First-principles data

GGA-PBEsol gives a neutral aluminum vacancy defect (site 2 of 2) in ordered In0.25Ga0.25Al0.5N (Pm, #6) (supercell of 32 atoms) a total spin magnetic moment of the cell of 3 μ_B and a highest spin moment of any atom of 0.436 μ_B.

HSE predicts that Cu2 In1 La1 O4 (P-1, #2) has a calculated maximum gap around the Fermi energy of 2.489 eV and a calculated HOMO-LUMO energy gap ΔE_HL of 2.489 eV.

PET-OMat-S (machine-learned potential) predicts that ordered Zn0.25Cd0.75Te0.75Se0.25 (R3m, #160) has a modulus of rigidity (Hill average) of 15.51 GPa, a VRH-averaged elastic modulus E of 41.02 GPa, an ω_max(Γ) of the simulation cell of 165.5 cm^-1 and a mixing enthalpy with respect to P-43m ZnCd3Te4 and P-43m ZnCd3Se4 of 9.746 meV atom⁻¹.

GGA-PBE gives the (110) surface of Na2PS3 (C2/m) (16.7 Å film) an electron affinity (EA) of 2.16 eV.